{"compound": "adsorbate-free Rh(111) surface", "system": "ordered monolayer of the thiol C18H38S (R-SH → RS* + ½ H2, R = octadecyl), surface density 4.6 molecules per nm², 2 in each cell", "method": "r2SCAN+rVV10 on rev-vdW-DF2 geometries", "remark": "this kind of calculation missed its lab check; such changes were mostly too negative", "work function difference (coated minus uncoated) [eV]": -1.66}
{"compound": "Ru(0001) (clean surface)", "system": "reaction RuCp2 → C10H9Ru* + H* (by C-H scission; RuCp2 = bis(cyclopentadienyl)ruthenium) at a full inhibitor layer of aniline (bound by aniline → C6H6N* + ½ H2; 1.9 per nm²), less one molecule per cell,, supercell area 1.57 nm², p_gas = 10 Pa", "method": "transition-state theory on rev-vdW-DF2//r2SCAN+rVV10", "remark": "not checked against measurements; assumes that the H is carried off; with estimated vibrations", "log10(net TOF / s⁻¹) at 150 °C, without competing reactions": 3.6, "log10(net TOF / s⁻¹) at 250 °C, without competing reactions": 4.2, "log10(net TOF / s⁻¹) at 350 °C, without competing reactions": 4.1}
{"compound": "HfO2 (Pca2₁)", "system": "(111)-oriented film under +1% epitaxial (biaxial) strain, coherent switching in which polar and spacer layers interchange", "method": "HSE06 on r2SCAN+rVV10 geometries", "remark": "not checked against measurements; may be too low, as this method's own top may lie elsewhere", "polarisation switching barrier [meV per formula unit]": 43.3}
{"compound": "free-standing (110) slab of polar orthorhombic (Pca21) ZrO2 with 12 cation layers", "system": "without surface passivation, polar axis along [001]", "method": "r2SCAN+rVV10", "remark": "not checked against measurements", "surface stress component parallel to the 5.08 Å lattice vector (positive = tensile) [N/m]": -2.26, "transverse surface stress (90° to the 5.08 Å cell axis, tensile > 0) [N/m]": 0.81, "absolute off-diagonal component of the surface stress tensor, with one axis along the 5.08 Å cell edge [N/m]": 0.02}